Computed values

Within r2SCAN on r2SCAN+rVV10 geometries, a surface Ru atom (bonded to 9 Ru, and to Hf of the adsorbate; level with the adsorbate-free surface's top heavy atom) beside intact adsorbed HfI4 on uncovered (0001) face of ruthenium (coverage = 0.99/nm2) (remark: partly dissociated, with a bond stretched by over 18%) is found to have a Bader charge of Ru (ground state) of -0.20 e and a Bader charge of Ru (with the core hole, counting its charge) of -0.47 e.